Computed values

* ZnHgSe$_2$ in P3m1, under an applied pressure of 1 GPa: Stillinger-Weber (force field) cell volume per atom 24.9 Å³/atom
* FeKSe$_2$ in C2/c: HSE06 hybrid DFT magnetic moment 0.00 μ_B/atom